DFT results

When InGaAl2O6 in R3 (R3 order with 62% unlike pairs) is calculated with BLYP+D3 (remark: doubtful: it includes the strain energy of another functional's geometry), the energy measured from that of the R3 ordering with an unlike-pair fraction of 25% is 8.227 meV atom⁻¹.

When Mg2GeSiO6 in R3, No. 146 (R3 ordering, 100% unlike pairs) is calculated with GGA-PBEsol (remark: doubtful: it includes the strain energy of another functional's geometry), the energy measured from that of the R3 ordering with an unlike-pair fraction of 25% is 82.65 meV atom⁻¹.